the gas-phase reaction InH3(py) → InH3 + pyridine, py: pyridine / a collision-limit estimate on CCSD(T)//PBE0-D3(BJ) (remark: not checked against measurements) / upper bound on log10(k∞/s⁻¹) at 200 °C: 8.1 / upper bound on log10(k∞/s⁻¹) at 300 °C: 9.7 / upper bound on log10(k∞/s⁻¹) at 400 °C: 10.8